{"formula": "ordered Sn0.125Si0.875", "sg": "Amm2", "xc": "r²SCAN", "remark": "without LO-TO splitting", "highest zone-center phonon [cm-1]": 495}
{"formula": "Mg2GaPN4", "sg": "Pmn21", "case": "-1.6% biaxial strain in the (001) plane", "xc": "r²SCAN", "longest distance from N to its first shell of neighbours [Å]": 1.667, "strain normal to the (001) plane [%]": 0.917}
{"formula": "CsRbHgTe", "sg": "F-43m", "xc": "WC", "formation energy [eV/atom]": -0.73}
{"formula": "KGaSn", "sg": "P63/mmc", "xc": "WC", "calculated band gap [eV]": 0.00}